PBEsol on HSE06 geometries gives hydrogen at an interstitial site (Hᵢ) in zinc-blende GaAs [F-43m] (charge 0, spin 1/2, about C3v symmetry, nucleus: As with 1 H at 1.71 Å and 3 Ga at 2.42 Å, with the most spin) (remark: this charge is never the stable one; the isotropic part lacks core polarization; in a test radical the isotropic part was over 25% off the all-electron value) a Fermi contact hyperfine constant of ⁷⁵As of 157 MHz and a ⁷⁵As anisotropic hyperfine constant b (A∥ = a + 2b) of 94.1 MHz.